Calculated properties

dissociation step *Ru(C$_2$H$_5$)(CO)$_2$ → *Ru(CO)$_2$ + *C$_2$H$_5$ on the (0001) facet of Ru by harmonic transition-state theory on optB88-vdW//rev-vdW-DF2 (remark: the same calculation in rev-vdW-DF2 missed its lab check on barriers) => log10 of the forward rate coefficient in s⁻¹ at 200 °C 4.7, log10 of the forward rate coefficient in s⁻¹ at 300 °C 6.3, log10 of the forward rate coefficient in s⁻¹ at 400 °C 7.4, log₁₀(k_−1/s⁻¹), reverse step, per site with θ = 1 for each reacting adsorbate, T = 300 °C 8.1